DFT results

| Crystal | Space group | System | Method | Remark | Isotropic ²⁹Si hyperfine coupling a [MHz] | Axial ²⁹Si hyperfine coupling b (A∥ = a + 2b) [MHz] |
|---|---|---|---|---|---|---|
| Si | - | vacancy-vacancy pair (V_Si–V_Si), charge +1, spin 1/2, about C2h symmetry, nucleus: Si with 4 Si at 2.36 Å, 5.88 Å from the atom with the most spin, mean of 2 alike | DD-PBE0 on HSE06 geometries | the ground state is unsure; not the lowest state that a search found; the isotropic part lacks core polarization | -10.1 | -0.89 |
| 4H-SiC | P63mc | interstitial O next to interstitial O, 4H polytype, charge -1, spin 1/2, about C1 symmetry, nucleus: Si with 1 O at 1.81 Å and 4 C at 1.90 to 2.00 Å, 2.0 Å from the atom with the most spin | DD-PBE0 on HSE06 geometries | this charge is never the stable one; the isotropic part lacks core polarization | 8.77 | -2.68 |
| beta-Si3N4 | P6_3/m, hexagonal | C-vacancy pair (C_Si–V_N), charge -2, spin 1/2, on the N site with 3 Si at a mean 1.74 Å, about C1 symmetry, nucleus: Si with 3 N at 1.80 to 2.03 Å and 1 C at 1.97 Å, 1.97 Å from the atom with the most spin | PBEsol on HSE06 geometries | the isotropic part lacks core polarization | -41.4 | 1.27 |
| quartz (SiO2) | P3_221, trigonal | B-N pair (B_Si–N_O), charge +1, spin 1/2, about C1 symmetry, nucleus: Si with 3 O at 1.59 to 1.60 Å and 1 N at 1.89 Å, 1.89 Å from the atom with the most spin | DD-PBE0 on HSE06 geometries | the isotropic part lacks core polarization | 29.0 | 0.89 |